compound; symmetry; case; theory; remark; result
MgWN2; R3m, No. 160; -; r2SCAN meta-GGA; -; "modulus of rigidity 204 GPa; modulus of elasticity 491 GPa"
TiPt5Si; Cmcm, No. 63; -; r2SCAN meta-GGA; -; formation energy -0.68 eV per atom
ordered Hg0.2Cd0.8S; R3m, No. 160; -; r²SCAN+rVV10; -; "shallow-donor binding energy in the hydrogenic effective-mass approximation 14.6 meV; effective Bohr radius of a hydrogenic donor 45.2 Å; static dielectric constant for point-charge screening 10.9"
potassium hexafluoroosmate(V); R-3, No. 148; -; r²SCAN+rVV10; -; "largest local moment 1.41 Bohr magnetons; volume magnetization μ0M 0.00 T; energy of the lowest non-ferromagnetic order relative to the ferromagnetic state -1 meV per magnetic atom"
CoPd; P4/nmm; -; r2SCAN meta-GGA; -; formation energy 0.01 eV per atom
Y2Pt4GaPb; P-3m1, No. 164; -; DFT (PBEsol); -; formation energy -0.88 eV per atom
NiCoTaTe2; Pnma, No. 62; -; r²SCAN+rVV10; -; "modulus of rigidity 27 GPa; modulus of elasticity 68 GPa"
AgTiTe2; P-3m1, No. 164; -; r2SCAN meta-GGA; the magnetic order is undecided; "largest local moment 0.96 Bohr magnetons; volume magnetization μ0M 0.12 T; absolute value of the spin polarization at EF 100 %; energy of the lowest non-ferromagnetic order relative to the ferromagnetic state 2.5 meV per magnetic atom"
AgZn2AlTe4; I-4; -; HSE06+D3; -; computed bandgap 2.04 eV
Y4N3F3; R32, No. 155; NM calculation; r2SCAN meta-GGA; -; computed bandgap 2.58 eV
Mn40Fe15P; P1, No. 1; -; r2SCAN meta-GGA; -; "density ρ 6.75 g/cm^3; formation energy with respect to competing phases 100 meV atom⁻¹; cohesive energy of the solid 3.55 eV per atom; density of states at the Fermi level 0.67 per eV per atom"
Cd2(OH)2ClF; Pmc21, No. 26; -; r²SCAN+rVV10, averaged at 300 K; -; direction-averaged hole mass 2.05 m₀